Simulation summary

Within PBE+D3(BJ), WMoS2Se2 [R3m] is found to have a formation energy from the elements of -0.79 eV atom⁻¹.

HgZnSe2 [P3m1] (P3m1 chemical order, 38% hetero-pairs) was studied in r2SCAN, where its formation energy from the elements equals -0.51 eV atom⁻¹.

TiN [P6_3/mmc] was studied in LDA, where its formation energy from the elements equals -2.32 eV atom⁻¹. As measured, TiN (cubic, Fm-3m) has a formation enthalpy of -338 kJ/mol (298 K).

Within LDA, CaBeO4 [P2_1/c] (remark: doubtful: it includes the strain energy of another functional's geometry) is found to have a formation energy from the elements of -1.97 eV atom⁻¹.

Within PBEsol, Hg2AsI [P3m1] is found to have a formation energy from the elements of -0.06 eV atom⁻¹.

Ga5AlN6 [Cm] was studied in PET-OMAD-S (machine-learned potential), where its formation energy from the elements equals -0.76 eV atom⁻¹.

Ba2TiNbO6 [P4/mmm] was studied in PBE, where its formation energy from the elements equals -2.98 eV atom⁻¹.

Within PBEsol, Cu2InGaS4 [I-4] is found to have a formation energy from the elements of -0.57 eV atom⁻¹.

SnCdSSe [R3m] was studied in PBE (remark: doubtful: it includes the strain energy of another functional's geometry), where its formation energy from the elements equals -0.41 eV atom⁻¹.

Within optB88-vdW, RuAl2B6 [R-3m] (remark: doubtful: it includes the strain energy of another functional's geometry) is found to have a formation energy from the elements of -0.02 eV atom⁻¹.

Within r2SCAN, CsInTi2O6 [P4/mmm] (remark: doubtful: it includes the strain energy of another functional's geometry) is found to have a formation energy from the elements of -2.44 eV atom⁻¹.

Within r2SCAN, VW2GeSi5 [I4mm] is found to have a formation energy from the elements of -0.27 eV atom⁻¹.

BaAl2ZrO6 [I-42m] was studied in PBE (remark: doubtful: it includes the strain energy of another functional's geometry), where its formation energy from the elements equals -2.89 eV atom⁻¹.

spinel CdAl2Se4 was studied in PBEsol+D3(BJ) (remark: doubtful: it includes the strain energy of another functional's geometry), where its formation energy from the elements equals -0.71 eV atom⁻¹.

Co3TlN [Pm-3m] (magnetic ordering: ferromagnetic) was studied in PBEsol, where its formation energy from the elements equals 0.04 eV atom⁻¹.

YScGaN3 [P3m1] was studied in SevenNet-l3i5 (machine-learned potential), where its formation energy from the elements equals -1.18 eV atom⁻¹.

Heusler Ni2VSn was studied in SevenNet-l3i5 (machine-learned potential), where its formation energy from the elements equals -0.14 eV atom⁻¹.

CuRuCoNi [F-43m] was studied in PBE+rVV10L, where its formation energy from the elements equals 0.28 eV atom⁻¹.

TaNbMo2 [P2/m] was studied in PBEsol, where its formation energy from the elements equals -0.10 eV atom⁻¹.

ferroelectric LiNbO3 (starting from the monoclinic Cc structure) was studied in PBE, where its formation energy from the elements equals -2.57 eV atom⁻¹. As measured, it has a formation enthalpy of -1338 kJ/mol.

Within PET-OMAD-S (machine-learned potential), Ge2Sb2Te5 [P1] (P1 chemical order, 56% hetero-pairs) is found to have a formation energy from the elements of -0.07 eV atom⁻¹. Experiment gives Ge2Sb2Te5 (layered tetradymite-like, P-3m1) a formation enthalpy of -96.16 kJ/mol (298 K, silver-saturated, extrapolated from 455-505 K, EMF of galvanic cells).

Within AM05, Ti2Nb3N5 [R-3m] (remark: doubtful: it includes the strain energy of another functional's geometry) is found to have a formation energy from the elements of -1.60 eV atom⁻¹.

In3Ga4P7 [R3m] was studied in PBE (remark: doubtful: it includes the strain energy of another functional's geometry), where its formation energy from the elements equals -0.29 eV atom⁻¹.

Within SevenNet-0 (machine-learned potential), ScPb2NbO6 [Pmm2] is found to have a formation energy from the elements of -2.29 eV atom⁻¹.